Computed values

Within r²SCAN+rVV10 with HSE06 band edges, Zn-site Zr in cubic ZnTe (remark: further charges may be stable) is found to have an emission bandwidth at 300 K for hole capture by a center of charge 0 of 0.22 eV.

a (100)-oriented CsCoCl3·2H2O surface (Pcca) (CsCl termination above H, from the bulk band edges) was studied in r²SCAN+U, where its electron affinity χ equals 2.5 eV.

NbN (Fm-3m) was studied in r2SCAN, where its minimum Nb–N interatomic distance equals 2.21 angstrom.

Ca vacancy in Ca3AsCl3 (Pm-3m) was studied in r²SCAN+rVV10 with HSE06 band edges (remark: further charges may be stable), where its emission bandwidth at 300 K for electron capture by a center of charge -1 equals 0.38 eV.